compound  symmetry  case  theory  remark  result
cubic Au (gold)  Fm-3m  F interstitial at the (111) intrinsic stacking fault, most favorable bulk site taken as the zero of energy  PBEsol on rescaled r2SCAN geometries (VASP)  not checked against measurements  segregation energy at a site with 6 gold neighbours, 0.0 Å from the fault centre 0.002 eV
cubic BAs (boron arsenide)  F-43m  C_B at the (111) CTB, polar rotation twin boundary, defect charge +1, with respect to the same defect in the bulk on the lower-energy side  r2SCAN (VASP)  not checked against measurements; uncertain by about 0.005 eV from the potential step across the fault  site energy E_site in hexagonal (ABA) stacking at a distance of 1.1 Å from the central plane of the fault in the anion-face direction 0.009 eV; site energy at 1.7 Å from the fault center toward the cation face (cubic stacking) 0.047 eV; site energy at 3.8 Å from the fault center toward the anion face (cubic stacking) 0.011 eV; site energy at 4.5 Å from the fault center toward the cation face (cubic stacking) 0.023 eV; site energy at 6.6 Å from the fault center toward the anion face (cubic stacking) 0.003 eV
hexagonal Si (silicon)  P6_3/mmc  substitutional N on the Si site at the I3 (T2) (0001) stacking fault, net charge +1, measured from its energy on the bulk site  PBEsol on rescaled r2SCAN geometries (VASP)  not checked against measurements  site energy at 1.2 Å from the fault center (hexagonal stacking) -0.029 eV; relative energy of the site with local cubic stacking at a distance of 2.0 Å from the middle of the fault -0.013 eV; relative energy of the site with local cubic stacking at a distance of 4.3 Å from the middle of the fault -0.016 eV
cubic Cu (copper)  Fm-3m  gallium as a solute on the (100) face, referenced to substitutional Ga on a mid-terrace Cu site in the topmost layer, unreconstructed stepped (9 -1 1) with 11.4 Å terraces and step edges parallel to [011], one Ga every 7.6 Å along the step direction  RPBE on rescaled PBEsol geometries  not checked against measurements  relative energy of the solute on a step-edge Cu lattice site -0.05 eV; E_site (solute replacing top-layer Cu at the step foot) 0.08 eV; relative energy of the step-bound adatom configuration (additional Cu atom taken at the bulk energy per atom) 0.12 eV; relative energy of the adatom-on-terrace configuration (additional Cu atom taken at the bulk energy per atom) 0.41 eV
CdSe  P63mc  Se vacancy at the I2 stacking fault on (0001), charge 0, relative to its site in the bulk  HSE06 on r2SCAN geometries (VASP)  not checked against measurements  site energy at 0.4 Å from the fault center toward the anion face (cubic stacking) 0.028 eV; site energy at 3.1 Å from the fault center toward the cation face (cubic stacking) 0.031 eV; site energy E_site in hexagonal (ABA) stacking at a distance of 4.0 Å from the central plane of the fault in the anion-face direction -0.001 eV
cubic Al (aluminum)  Fm-3m  B interstitial at the (111) coherent twin boundary, most favorable bulk site taken as the zero of energy  PBEsol on rescaled r2SCAN geometries (VASP)  not checked against measurements  segregation energy at a site with 6 aluminum neighbours, 1.2 Å from the fault centre -0.235 eV